Simulation summary

| Crystal | Space group | System | Method | Result |
|---|---|---|---|---|
| Se8TaZr3 | R-3m, No. 166 | - | HISS | D(E) averaged from about 0.4 eV below to about 0.4 eV above EF 0.258 states/eV per atom |
| MoNCl3 | P-1 | sheet, 2 layers | vdW-DF2 | E_vac − E_VBM 7.8 eV |